Computed values

We ran r2SCAN on 4H-AlN (remark: signs depend on the cell's orientation) and found that its electronic contribution to the Pockels coefficient r33 is -0.40 pm/V, its electronic contribution to the Pockels coefficient r13 is -0.04 pm/V and its electronic contribution to the Pockels coefficient r51 is -0.04 pm/V. When Ga3AlN4 (P-43m) is calculated with r2SCAN (remark: signs depend on the cell's orientation), the electronic contribution to the Pockels coefficient r41 is -0.54 pm/V. When Al2AsP (I-42d) is calculated with r2SCAN (remark: signs depend on the cell's orientation), the electronic contribution to the Pockels coefficient r41 is 1.40 pm/V and the electronic contribution to the Pockels coefficient r63 is 1.40 pm/V. We ran r2SCAN on Zn4OS3 (P-43m) (remark: signs depend on the cell's orientation) and found that its electronic contribution to the Pockels coefficient r41 is -0.12 pm/V.